Simulation summary

With r2SCAN, we obtain for H at the coincidence-site interface formed by joining Mo(110) to Ti(0001) (area per solute 1.05 nm², surface cell ratio 15:14, relative rotation 0.4°, residual Ti strain 1.4% / -0.6%) (remark: not checked against measurements; an idealized interface, with no sites tried inside the Ti; the partner has distorted; the host has moments that may be an artifact) a bulk-to-free-surface segregation energy of an interstitial solute in molybdenum, onto the Mo fracture surface (negative ⇒ segregation favoured) of -1.39 eV.